{"compound": "vacancy-ordered double perovskite dipotassium hexachloropalladate", "space_group": "Fm-3m", "method": "HSE06 hybrid DFT", "computed min. direct gap [eV]": 2.17}
{"compound": "NaLi₃Hg₂", "space_group": "P6/mmm", "method": "r²SCAN, for the best-conducting or the mean polarisation", "Epl of the lowest plasmon mode (best-conducting or average polarization) [eV]": 5.57}